We ran DFT-LDA on trigonal Ti$_2$TaS$_5$Se (P3m1, No. 156) (at 1.5 GPa) and found that its density of electronic states g(E) within roughly 0.2 eV on either side of the Fermi level is 0.348 states/eV per atom.
When hexagonal PdIn (P6/mmm, No. 191) is calculated with CHGNet 0.3.0 (machine-learned potential), the relative energy E$_{rel}$ (reference: P213 structure) is 15.44 meV atom⁻¹.